Compound, Symmetry, Method, ΘD (elastic) [K]
La2Zr2O7, C2/m, r2SCAN, 283.7
orthorhombic Ga5N4P, Imm2, PBEsol, 556.3
triclinic TlInBr2Cl, P1, r2SCAN, 87.46
CrVO4-type TlPO4, -, PBEsol, 328.7